Calculated properties

Formula  Case  Functional  Remark  Ionisation energy (from the bulk band edge, mean of both faces) [eV]
free-standing HfO₂ slab (parent phase: tetragonal P42/nmc, orientation: (112), cation layers: 6)  indexed with a = 3.6 Å, b = 3.6 Å, c = 5.2 Å, no adsorbates, symmetry imposed  r2SCAN+rVV10  the same calculation in HSE06 missed its lab check; keeps its phase only while its symmetry is held; the k-mesh can miss a band edge  6.35
freestanding (001)-oriented monoclinic ZrO₂ (P21/c) thin film with a thickness of 6 cation layers  -1.5% in-plane biaxial strain, unpassivated  one-shot HSE06 on r2SCAN+rVV10 orbitals and geometries  this method missed its lab check; the k-mesh can miss a band edge  8.50